We ran r2SCAN on Cl at the asymmetric 82° grain boundary (-1 3 -2)/(-1 0 1) in C54 TiSi2 (lowest arrangement found, 4.97 solute atoms per nm², with a the shortest axis and c the longest) (remark: not checked against measurements; the solute changed the boundary's structure; counted from an added atom in the bulk, though it's lower there on a host's site; a lower structure may exist) and found that its segregation energy from an interstitial site in bulk TiSi2 (negative if bound) (mean per solute atom) is -3.76 eV.